Simulation summary

*SiHCl2 → *SiCl2 + *H over Mo(110) was studied in r²SCAN+rVV10//rev-vdW-DF2 (remark: the same calculation in rev-vdW-DF2 missed its lab check; further bonds break past the saddle), where its E_a from the adsorbed reactant equals 0.13 eV.
Within r²SCAN+rVV10//rev-vdW-DF2, the reaction CCHCHCCHC* → CCHCHC* + CHC* on Rh(111) precovered with 6.0 O per nm² (1.01 nm² cell) (remark: the same calculation in rev-vdW-DF2 missed its lab check on clean surfaces' barriers; the slab's lower magnetic state isn't used) is found to have an E_a from the adsorbed reactant of 1.82 eV, an activation energy of the reverse reaction from the separately adsorbed products of 1.27 eV and a difference in gas-referenced transition-state energy between the covered and clean surfaces (covered − clean) of 1.61 eV.
the reaction Ru(PhEt)(chd)* → Ru(PhEt)* + chd* on Ru(0001) precovered with 1.3 PhEt per nm² (1.59 nm² cell, PhEt: ethylbenzene, chd: 1,3-cyclohexadiene) was studied in r²SCAN+rVV10//rev-vdW-DF2 (remark: the same calculation in rev-vdW-DF2 missed its lab check on clean surfaces' barriers; the path may rise further; only an estimate, as no saddle converged), where its E_a from the adsorbed reactant equals 0.90 eV.
Within RPBE//rev-vdW-DF2, the reaction CoCp(CO)2* → CoCp(CO)* + CO* on Si-terminated CoSi2(111) is found to have an E_a from the adsorbed reactant of 1.04 eV and an energy of the activated complex relative to the reactant in the gas phase of 1.09 eV.
the reaction Ti(CH3)2(Cp)* → Ti(CH3)(Cp)* + CH3* on Si-terminated C49-TiSi2(021) (axes a < c < b) was studied in rev-vdW-DF2 (remark: this method missed its lab check), where its E_a from the adsorbed reactant equals 0.60 eV.
the reaction Ir(CH2CHCHCH2)(Cp)* → Ir(CH2CHCCH2)(Cp)* + H* on Ir(111) was studied in RPBE//rev-vdW-DF2 (remark: the reactant is unbound in this method, so this means little), where its E_a from the adsorbed reactant equals 0.42 eV.
the reaction Al(C2H5)2F* → Al(C2H5)2* + F* on Al/Rh-terminated RhAl(110) was studied in RPBE//rev-vdW-DF2 (remark: the top lies below the separated reactants or products), where its E_a from the adsorbed reactant equals 0.55 eV and its energy of the activated complex relative to the reactant in the gas phase equals -0.10 eV.
Within rev-vdW-DF2, the dissociation of Mo(NH3)(PF3)* into Mo(PF3)* and NH3* on Mo/N-terminated β-Mo2N(001) (remark: this method missed its lab check) is found to have an E_a from the adsorbed reactant of 0.43 eV.
Within rev-vdW-DF2, the reaction CH2NH2* → CH2NH* + H* on Ru/Si-terminated CsCl-type RuSi(110) (remark: this method missed its lab check) is found to have an E_a from the adsorbed reactant of 1.31 eV.
CH3N(C)CHCN(C)CH3(a) → CH3N(C)CHC(a) + CH3NC(a) on the cobalt (0001) surface was studied in rev-vdW-DF2 (remark: this method missed its lab check), where its E_a from the adsorbed reactant equals 0.65 eV.
Al(C2H5)F2(a) → Al(C2H5)F(a) + F(a) on the Al-terminated (110) face of Al3Ta was studied in r²SCAN+rVV10//rev-vdW-DF2 (remark: the same calculation in rev-vdW-DF2 missed its lab check; the top lies below the separated reactants or products), where its E_a from the adsorbed reactant equals 0.76 eV and its energy of the activated complex relative to the reactant in the gas phase equals -1.69 eV.
the reaction CHCHCHCHC* → CCHCHCHC* + H* on Si-terminated hexagonal MoSi2(10-11) was studied in optB88-vdW//rev-vdW-DF2 (remark: the same calculation in rev-vdW-DF2 missed its lab check), where its E_a from the adsorbed reactant equals 1.90 eV.
Within r²SCAN+rVV10//rev-vdW-DF2, CH2C(CH2)NC(a) → CH2CCH2(a) + CN(a), NiSi(111), Ni/Si termination (remark: the same calculation in rev-vdW-DF2 missed its lab check) is found to have an E_a from the adsorbed reactant of 0.88 eV.